{"formula": "amorphous oxide with a metal composition of In:Ga:Zn = 5:1:6", "case": "In atom (bonded to 6 O; 3.92 Å from the defect) at an O vacancy holding two H (charge 0; as two H on metals; the missing O was bonded to 4 Zn; nearest metals Zn at 1.9 Å, Zn at 1.9 Å, Zn at 1.9 Å, Zn at 2.2 Å and Ga at 3.5 Å)", "xc": "HSE06 on r2SCAN geometries", "remark": "such values missed their lab check, which had only other elements; a learned potential made the glass; the sign means little, as η is near 1", "quadrupole coupling C_Q of ¹¹⁵In [MHz]": 153}
{"formula": "amorphous oxide with a metal composition of In:Ga:Zn = 1:4:1", "case": "In atom (bonded to 5 O; to 4 O without the defect; 3.85 Å from the defect) at interstitial H (charge -1; as a hydroxyl; nearest metals Ga at 2.4 Å, Ga at 2.5 Å, In at 2.5 Å, Ga at 3.3 Å and Ga at 3.5 Å)", "xc": "DFT (r2SCAN)", "remark": "such values missed their lab check, which had only other elements; a learned potential made the glass; the structure isn't a minimum in HSE06; metals trap two of the electrons, and in HSE06 such forms are almost never as stable as charge +1; includes a lasting rearrangement of the glass", "quadrupole coupling C_Q of ¹¹⁵In [MHz]": -254, "field-gradient asymmetry η": 0.25}